Simulation summary

r2SCAN meta-GGA run on Fe4GaV3 [R-3m] finished: reflectance (450 nm) = 53 %, reflectance (550 nm) = 48 %, reflectance (633 nm) = 51 %, reflectance (650 nm) = 52 %